Computed values

[DFT (LDA)] Ca₂AlSi (#38) (remark: without LO-TO splitting): maximum zone-center phonon frequency (no LO-TO splitting) = 354 cm^-1
[SevenNet-0 (machine-learned potential)] SrMgLaIn (#99) (remark: without LO-TO splitting): maximum zone-center phonon frequency (no LO-TO splitting) = 146 cm^-1
[OFR2] Pt5Se8Te2 (P3m1): N(E) within ~0.4 eV of E_F = 0.326 states/eV per atom
[DFT-r2SCAN] UMnO₄ (#74), neutral U vacancy, 24-atom cell, from the pure elements: ΔE_f = 12.92 eV
[DFT-HSE06] AgCuGa₂TeSe₃ (#1): calculated energy gap = 1.27 eV
[DFT-PBEsol] HgAs2 (P-3m1), (10-11) surface, 5.6 Å film: average nearest-neighbor distance ⟨d_NN⟩ = 2.602 Å, slab thickness between the outermost nuclei = 4.679 Å, shortest nearest-neighbor distance = 2.461 Å
[r2SCAN+rVV10] Zr₁₀NiSnSb₄ (#5), neutral Sn antisite on the Zr site (6-fold site), 32-atom cell: N(E) within ~0.4 eV of E_F = 0.769 states/eV per atom
[optPBE-vdW] Mg₂Pd₈Zn (#123): ΔH_f = -0.39 eV per atom
[MACE-MPA-0 (machine-learned potential)] NbRhAs₂ (001) (#62), 12.7 Å film: surface energy = 1.50 J/m^2
[r2SCAN+rVV10] Nb₃MnS₆ (#182), Cr on the Mn site, 1 in 4 (remark: doubtful: it includes the strain energy of another functional's geometry): substitution energy E_sub = -0.03 eV
[DFT-PBEsol] Rb2TcBr2I4 (C2/m), (001) surface, 18.9 Å film: N(E) within ~0.2 eV of E_F = 1.217 states/eV per atom
[HISS] ZnIn₂SnO₆ (#146), neutral Sn interstitial, 40-atom cell: calculated widest gap in the density of states around E_F = 1.826 eV, calculated energy of the lowest unoccupied state relative to the highest occupied state = 1.494 eV
[DFT-HSE06] CuIn₂AsS₂ (100) (#119), 8.1 Å film: calculated energy gap = 0.72 eV
[MACE-MPA-0 (machine-learned potential)] Au₂Sn₃ (#194), neutral Au vacancy, 40-atom cell, Sn-rich: ΔE_f = 0.34 eV
[DFT-HSE06] Sc₂Pd₅Au₅ (#12), Zn on the Au site (next to 4 Au, 6 Pd and 2 Sc), 1 in 15: N(E) within ~0.4 eV of E_F = 0.250 states/eV per atom
[DFT-r2SCAN] ZrTi₂C₃ (#139): ΔH_f = -0.97 eV per atom
[AM05] Ta2O5 (Cmmm), Te substituting for Ta, 25% Te (remark: doubtful): calculated widest gap in the density of states around E_F = 0.638 eV; vs lab value: undoped Ta2O5 (phase not stated): band gap = 3.9 eV
[rVV10] Ti2ZrMoSe8 (C2/m), sheet, 1 layer: workfunction = 5.40 eV
[DFT-r2SCAN] Na₅CuN₂ (#139): ΔH_f = 0.07 eV per atom
[DFT-r2SCAN] TaIr (001) (#51), 9.6 Å film: N(E) within ~0.4 eV of E_F = 0.791 states/eV per atom
[DFT-r2SCAN] YPd₂Si (10-10) (#194), 11.0 Å film: average nearest-neighbor distance ⟨d_NN⟩ = 2.588 Å, slab thickness between the outermost nuclei = 9.617 Å, shortest nearest-neighbor distance = 2.475 Å
[DFT-PBEsol] Y3Fe2B2N3 (I4/mmm): total magnetic moment per atom = 0.24 μB per atom
[DFT-PBEsol] CsMnBiCl₆ (11-20) (#149), 10.2 Å film: total magnetic moment per atom = 0.56 μB per atom
[DFT-PBEsol] LaAgSe₂O₈ (#164): electron effective mass m* = 0.54 mₑ